DFT results

[r2SCAN on HSE06 geometries] cassiterite (SnO2), Sc(Sn) defect, charge 0, spin 1/2, about Cs symmetry, nucleus: Sn with 6 O at 2.04 to 2.07 Å, 4.71 Å from the atom with the most spin (remark: the isotropic part lacks core polarization): isotropic ¹¹⁹Sn hyperfine coupling constant A_iso = 22.9 MHz, axial component b of the tin-119 hyperfine tensor (A∥ = A_iso + 2b) = 0.39 MHz